| Compound | Case | Functional | Remark | Arrhenius activation energy of the surface reaction starting from the adsorbed state at 250 °C [eV] | Decadic logarithm of the rate coefficient in s⁻¹ for reaction out of the adsorbed state at 250 °C |
|---|---|---|---|---|---|
| amorphous SiO2 with 4.1 OH per 100 Å² of surface | reaction O-H* + SiHCl3 → O-SiHCl2* + HCl, supercell area 1.45 nm², p_gas = 10 Pa | transition-state theory on ωB97M-V//r2SCAN+rVV10 | r2SCAN+rVV10 missed its lab check on sticking probabilities; one patch of a glass that a learned potential made; the adsorbed and transition states count from slightly different forms of the surface; the reference surface relaxed to a lower form; the slab has a lower form | 0.79 | 2.6 |